r2SCAN with HSE06 band edges run on Zn2SnSiN4 in Pmn2_1, no. 31, point defect Sn(Zn), at the chemical potentials of the host's decomposition phases (remark: further charges may be stable) finished: formation energy with the Fermi level at midgap = 0.98 eV
r2SCAN meta-GGA run on Rh2ZnGe(111) surface in Fm-3m, no. 225, outermost layer a half layer of Rh, subsurface Ge and, on the other side, outermost layer a half layer of Rh, subsurface Zn finished: mean surface energy γ = 1.52 J m⁻², mean direction-averaged surface stress (tensile positive) = 2.5 N/m